Zr3GeSi [C2/m], neutral Zr vacancy (next to 4 Ge and 2 Si), 30-atom cell | SOGGA11 | near-Fermi-level density of states (DOS, window half-width ≈ 0.4 eV) 0.727 states/eV per atom
TiNi2Si6 [P-3m1], Sc atom occupying a Ti lattice site, 1 in 4 | SOGGA | near-Fermi-level density of states (DOS, window half-width ≈ 0.4 eV) 0.338 states/eV per atom